When an O vacancy with added H and F near the a-SiO2/a-InGaZnO4 interface (1.2 Å from interface 2 on the amorphous InGaZnO4 side) is calculated with HISS (remark: one site in one model; shallow levels aren't counted), the energetically favored charge state with the Fermi level at the top of the valence band of amorphous InGaZnO4 is 2 e and the equilibrium defect charge in the n-type limit, EF = EC of amorphous InGaZnO4 is 0.00 e.